First-principles data

With r2SCAN meta-GGA, we obtain for monoclinic KNa₂SbSeS₃ (Cm) a formation energy of -1.00 eV/atom.
Calculations on rhombohedral NaLuPoTe (R3̄m) (2/2 superlattice) with r2SCAN meta-GGA yield a formation energy of -1.36 eV/atom.
With GGA-PBEsol, we obtain for tetragonal TiSiS₄ (I4₁/amd) a formation energy of -0.86 eV/atom.
With SOGGA11, we obtain for tetragonal CuPdAs (P4/nmm) a formation energy of -0.22 eV/atom.
Calculations on Ti3WC2As2 (P3m1) with TM (remark: doubtful: it includes the strain energy of another functional's geometry) yield a formation energy of -0.82 eV/atom.
Calculations on Ba2SrWO6 (R-3) with GGA-PBEsol yield a formation energy of -2.85 eV/atom.
With MACE-MPA-0 (machine-learned potential), we obtain for orthorhombic PtPd₅GeSi₂ (Amm2) a formation energy of -0.62 eV/atom.
Calculations on rhombohedral SrCaPt₃Zn (R3m) with DFT-LDA yield a formation energy of -0.91 eV/atom.
With r2SCAN meta-GGA, we obtain for orthorhombic Cs₂TlCl₃ (Immm) a formation energy of -1.88 eV/atom.
With HSE06 hybrid DFT, we obtain for hexagonal ScPdSi (P6̄2m) (remark: doubtful: it includes the strain energy of another functional's geometry) a formation energy of -1.10 eV/atom.
With r2SCAN+D3(BJ), we obtain for orthorhombic CuGa₂AsSeS (C222₁) a formation energy of -0.57 eV/atom.
Calculations on triclinic ordered InPSTe₀.₅Se₂.₅ (P1) with r2SCAN meta-GGA yield a formation energy of -0.36 eV/atom.
Calculations on tetragonal CsCd₄P₂As (P4/mmm) with GGA-PBEsol yield a formation energy of -0.19 eV/atom.
Calculations on orthorhombic ZrIr₂In (Pmmm) with HSE06 hybrid DFT yield a formation energy of -0.75 eV/atom.
Calculations on orthorhombic AlTiZnGa (Pmmm) with PET-MAD-S 1.6 (machine-learned potential) yield a formation energy of -0.42 eV/atom.
Calculations on hexagonal Au₃Cu (P6₃/mmc) with HSE06 hybrid DFT yield a formation energy of -0.04 eV/atom. In experiments on Au3Cu (phase not stated), the formation enthalpy is -16.1 kJ/mol (298 K).
With optPBE-vdW, we obtain for trigonal SrLaAg₂As₂ (P3̄m1) a formation energy of -0.81 eV/atom.
With HSE06 hybrid DFT, we obtain for NiSiP2 (P-4m2) (remark: doubtful: it includes the strain energy of another functional's geometry) a formation energy of -0.27 eV/atom.
Calculations on tetragonal YPt₃Ga₄ (P4/mmm) with HSE06 hybrid DFT yield a formation energy of -0.92 eV/atom.
With PET-MAD-S 1.6 (machine-learned potential), we obtain for tetragonal SrSn₄ (I4/mmm) a formation energy of -0.18 eV/atom.
With r2SCAN meta-GGA, we obtain for cubic ZrCoCuZn (F4̄3m) a formation energy of -0.20 eV/atom.
Calculations on orthorhombic ZnYGaSn (Pmmm) with DFT-LDA (remark: doubtful: it includes the strain energy of another functional's geometry) yield a formation energy of -0.49 eV/atom.
Calculations on monoclinic Ag₂ZnSiSSe₃ (Cm) with DFT-LDA (remark: doubtful: it includes the strain energy of another functional's geometry) yield a formation energy of -0.34 eV/atom.
Calculations on cubic MnFeAl₂ (Fm3̄m) with RPA@PBEsol (remark: doubtful: it includes the strain energy of another functional's geometry) yield a formation energy of -0.23 eV/atom.